Computed values

Compound, Symmetry, System, Theory, Result
sodium iron aluminum hydride (NaFeAlH₆), P312, "biaxial ε∥ = +0.75%, (0001) plane", hybrid DFT (HSE06), lattice constant a 4.317 Å; lattice constant c 5.053 Å; density 2.278 g/cm³; mean distance to the nearest neighbour 1.688 Å; shortest distance from Fe to its first shell of neighbours 1.599 Å; longest distance from Fe to its first shell of neighbours 1.599 Å
VSSe, Cm, spins alternating (010) planes, r2SCAN+D3(BJ), density 4.856 g/cm³; mean distance to the nearest neighbour 2.383 Å